First-principles data

[DFT-PBEsol] HgBe2SeTe2 (C222): wavenumber of the lowest-lying optical phonon at the Brillouin zone centre (negative if imaginary) = -28.38 cm^-1
[MACE-MPA-0 (machine-learned potential)] Mg5Pd4Co (P4/mmm): wavenumber of the lowest-lying optical phonon at the Brillouin zone centre (negative if imaginary) = 59.25 cm^-1
[rVV10] C3H12GaN (R3m), at 2 GPa: wavenumber of the lowest-lying optical phonon at the Brillouin zone centre (negative if imaginary) = -163.3 cm^-1
[MACE-MPA-0 (machine-learned potential)] SrNbSe3 (Pm-3m): wavenumber of the lowest-lying optical phonon at the Brillouin zone centre (negative if imaginary) = -63.31 cm^-1
[PET-MAD-S 1.6 (machine-learned potential)] Hg3Cu7 (C2/m): wavenumber of the lowest-lying optical phonon at the Brillouin zone centre (negative if imaginary) = 53.12 cm^-1
[MACE-MPA-0 (machine-learned potential)] CoAu2Ni3Si6 (P4mm) (remark: doubtful: it relaxed to a cell whose proportions differ from the given one's by over 8%): wavenumber of the lowest-lying optical phonon at the Brillouin zone centre (negative if imaginary) = 24.24 cm^-1
[PET-MAD-S 1.6 (machine-learned potential)] Mg2AgAu3Cu10 (Cm): wavenumber of the lowest-lying optical phonon at the Brillouin zone centre (negative if imaginary) = 16.05 cm^-1
[rVV10] C2Cl4N3P (Cmcm), at 8 GPa: wavenumber of the lowest-lying optical phonon at the Brillouin zone centre (negative if imaginary) = 34.39 cm^-1
[PET-OMat-S (machine-learned potential)] Rb2GeBr2I2 (I4/mmm): wavenumber of the lowest-lying optical phonon at the Brillouin zone centre (negative if imaginary) = -80.21 cm^-1
[MACE-MPA-0 (machine-learned potential)] ordered GaP0.5As0.5 (P3m1), on the lattice of In2PAs: wavenumber of the lowest-lying optical phonon at the Brillouin zone centre (negative if imaginary) = 54.36 cm^-1
[SevenNet-l3i5 (machine-learned potential)] Sr4N4ClF (C2): wavenumber of the lowest-lying optical phonon at the Brillouin zone centre (negative if imaginary) = -66.81 cm^-1
[SevenNet-0 (machine-learned potential)] Ta2CoIrSi2 (P-4m2): wavenumber of the lowest-lying optical phonon at the Brillouin zone centre (negative if imaginary) = 35.19 cm^-1
[PET-MAD-S 1.6+D3(BJ) (machine-learned potential)] Cd2SiGeP3Bi (P1): wavenumber of the lowest-lying optical phonon at the Brillouin zone centre (negative if imaginary) = 45.08 cm^-1
[MACE-MPA-0 (machine-learned potential)] Ir2PtNi (Cmcm): wavenumber of the lowest-lying optical phonon at the Brillouin zone centre (negative if imaginary) = 89.63 cm^-1
[DFT-r2SCAN] PrSeCl (P4/nmm): wavenumber of the lowest-lying optical phonon at the Brillouin zone centre (negative if imaginary) = 67.50 cm^-1
[DFT-PBEsol] Cd3Zn3S2Se4 (P3m1): wavenumber of the lowest-lying optical phonon at the Brillouin zone centre (negative if imaginary) = 23.02 cm^-1